AlGa₅N₅As [P3m1, no. 156], pressurized to 3 GPa
functional: rev-vdW-DF2
average DOS within approximately ±0.4 eV of the Fermi level: 0.142 states/eV per atom

Sb₂S₂Te [I4/mmm, no. 139]
functional: r2SCAN
mean atomic volume: 25.7 Å^3/atom

GaInAl₂N₄ [C2/m, no. 12], [001] axis strained uniaxially by +1.5%
functional: PBEsol
mean atomic volume: 9.8 Å^3/atom

CsKTeSe [P3m1, no. 156]
functional: MS1
mean atomic volume: 46.5 Å^3/atom

ErSb₂O₄Cl [P4/mmm, no. 123]
functional: PBEsol
mean atomic volume: 15.1 Å^3/atom

Sc₂HfZr₃Al₆ [P1, no. 1]
functional: PET-MAD-S 1.6 (machine-learned potential)
energy per atom referenced to the Imm2-ordered phase with 33% unlike pairs: -2.352 meV atom⁻¹

Pd₂CuAl [Fm-3m, no. 225]
functional: r2SCAN
average DOS within approximately ±0.2 eV of the Fermi level: 0.401 states/eV per atom
Fermi velocity averaged over the Fermi surface: 7.674 10⁵ m/s

SnSi₅C₆ [R3, no. 146], uniaxial ε_[0001] = -3%, ε⊥ = 0
functional: PBEsol
calculated E_gap: 2.27 eV

UOsGa₅ [P4/mmm, no. 123], +3% isotropic strain within the (100) plane
functional: LDA
calculated E_gap: 0.00 eV

Ti₅Ru₃ [Im-3m, no. 229]
functional: WC
average DOS within approximately ±0.2 eV of the Fermi level: 1.119 states/eV per atom
maximum local spin moment: 0.000 Bohr magnetons
electron spin polarization in an energy window around EF: -3.93 %

C10H4N4S4 [P21/c]
functional: r2SCAN+D3(BJ)
remark: without LO-TO splitting
highest phonon wavenumber at q = 0 (without LO–TO splitting): 3241 cm⁻¹

cadmium dolomite (MgCdC₂O₆), [11-20] axis strained uniaxially by -3%
functional: PBEsol
remark: doubtful
directionally averaged hole effective mass (harmonic mean): 2.508 m_0

Cr₂W₅ [C2/m, no. 12]
functional: PBEsol
mean atomic volume: 14.5 Å^3/atom

AgSnBi [P-43m, no. 215]
functional: WC
remark: doubtful: it includes the strain energy of another functional's geometry
E_form: 0.05 eV atom⁻¹

Mo₂Co₃Al [Cmmm, no. 65], using the Ti₂Co₃Al cell parameters
functional: SOGGA
average DOS within approximately ±0.2 eV of the Fermi level: 1.129 states/eV per atom

Fe2Se3 [R-3]
functional: PBEsol
E_form: -0.29 eV atom⁻¹